DFT results

- trigonal Cr3TeBr6Cl (P3m1): r²SCAN+rVV10 E_form -1.03 eV/atom
- monoclinic copper magnesium oxide Cu2Mg7O10 (C2/m): r²SCAN+rVV10 E_form -2.37 eV/atom
- tetragonal LaO2H (I4/mcm): r²SCAN+rVV10 E_form -2.60 eV/atom
- triclinic sodium gadolinium chloride NaGdCl4 (P-1): r²SCAN+rVV10 E_form -2.50 eV/atom